1. amorphous gallium-zinc oxide (5:1 Ga:Zn), 20 O atoms (those within 4 Å of the defect) at an O vacancy with one H 4.0 Å away (charge +1; as H on metal; the missing O was bonded to 3 Ga; the metals nearest to the vacant site are Ga at 1.7 Å, Ga at 2.1 Å, Ga at 2.4 Å, Ga at 3.0 Å and Ga at 3.4 Å): DFT (r2SCAN) (remark: not checked against measurements; a learned potential made the glass; includes a lasting rearrangement of the glass; without the cell's charged background, about 0.2 eV higher per unit of positive charge) average initial-state O 1s BE shift vs. the same atoms in the defect-free cell 0.17 eV
2. amorphous indium gallium zinc oxide with an atomic ratio of In:Ga:Zn = 1:1:2, 13 non-hydroxyl O atoms (those within 4 Å of the defect) at interstitial H (charge +1; as a hydroxyl; nearest metals Ga at 2.4 Å, Zn at 2.5 Å, Ga at 2.7 Å, Zn at 2.8 Å and In at 2.9 Å): DFT (r2SCAN) (remark: not checked against measurements; a learned potential made the glass; without the cell's charged background, about 0.2 eV higher per unit of positive charge) average initial-state O 1s BE shift vs. the same atoms in the defect-free cell 0.19 eV